Calculated properties

monolayer of MoS2, then modified (S replaced by O: 2.9 per nm²), recoil ejection of MoO from the surface, kick along the outward normal to the group MoO as a whole with ligands that it shared with its neighbours, which has 4 Mo-S, 1 Mo-O and 2 O-Mo bonds to the surface and whose Mo lies 1.66 Å below the highest atom, 1.40 nm² cell at 0 K, one trajectory after a recoil of 19.29 eV
functional: r2SCAN molecular dynamics
MoO restoring force (t = 9.31 fs): 11.7 eV/Å
MoO restoring force (t = 20.25 fs): 8.28 eV/Å
MoO restoring force (t = 32.72 fs): 0.70 eV/Å
MoO restoring force (t = 46.12 fs): 1.33 eV/Å
MoO restoring force (t = 60.26 fs): 2.48 eV/Å
MoO restoring force (t = 75.11 fs): 3.68 eV/Å